{"formula": "Ru3Pt4NiAl4", "sg": "Cm, #8", "xc": "optB88-vdW", "DOS near EF (about ±0.4 eV) [states/eV per atom]": 0.751}